Crystal & Space group & System & Method & Remark & Result \\
\hline
AlGa3Bi4S8 & P-1 & - & r²SCAN & doubtful: it includes the strain energy of another functional's geometry & formation energy -0.60 eV per atom \\
Hf3SnO8 & P2 & Bi incorporated on the Hf sublattice (site 1 of 3), 1 in 6 & HSE06 & - & calculated widest gap near the Fermi level 2.499 eV; calculated gap between filled and empty levels 0.778 eV; net spin moment of the cell 1 μB; largest spin moment on one atom 0.168 μB \\
Al2TeSSe & Cc & - & PBEsol & - & hole mass (harmonic mean over directions) 0.547 m_e; shear modulus (Hill average) 14.86 GPa; Young's modulus (Hill average) 36.85 GPa; highest zone-centre vibration of the computed cell 460.8 cm⁻¹; energy of mixing from Al2S2Se and Al2Te2Se in the I41md structure -3.938 meV/atom; Poisson's ratio (Hill average) 0.240 \\
MgZn3O4 (100) & I4/mmm & 6.4 Å film & r2SCAN+D4 & - & surface energy 1.07 J/m² \\
Ag2GaBSe4 & I-4 & Al incorporated on the Ga sublattice, 1 in 4 & HSE06 & doubtful: it includes the strain energy of another functional's geometry & substitution energy -0.71 eV \\
FeCoB2 & Amm2 & - & LDA+SOC & - & calculated band gap 0.00 eV \\
CaCrF5 & C2/c & Y incorporated on the Ca sublattice, 1 in 4 & DD-RSH-CAM & - & calculated widest gap near the Fermi level 5.412 eV; calculated gap between filled and empty levels 2.215 eV; net spin moment of the cell 13 μB; largest spin moment on one atom 3.004 μB \\
W2Mo3S6Se4 & Cm & sheet, 2 layers & HSE06+D3(BJ) & - & electron effective mass 0.41 electron masses \\